Computed values

- polar orthorhombic HfO2 in Pca21, pair made of Si at the Hf position and Si at the Hf position (Si(Hf)–Si(Hf)), C1-symmetric defect with net charge -2: PBEsol at r2SCAN's lattice mean Si–O distance over 3 neighbors of the defect Si with the shorter nearest-O distance 1.673 Å, average Si–O bond length (3 bonds) for the defect Si atom farther from its nearest O 1.672 Å